Simulation summary

When cesium antimony iodide [P$\bar{3}$m1] is calculated with r²SCAN+rVV10, the density is 4.69 g/cm³, the energy above competing phases is -46 meV/atom and the cohesive energy is 2.53 eV/atom.
When Ca2GaGe3 [P63mc] is calculated with DFT-r2SCAN, the density is 4.45 g/cm³, the cohesive energy is 3.64 eV/atom and the states at Fermi level is 0.216 per eV per atom.
When Mg6RhAl2 [P-62m] is calculated with DFT-r2SCAN, the density is 2.92 g/cm³, the energy above competing phases is 134 meV/atom, the cohesive energy is 2.70 eV/atom and the states at Fermi level is 0.30 per eV per atom.
We ran DFT-r2SCAN on aluminum antimonate [I4$_1$md] and found that its density is 5.76 g/cm³, its energy above competing phases is -110 meV/atom and its cohesive energy is 5.23 eV/atom.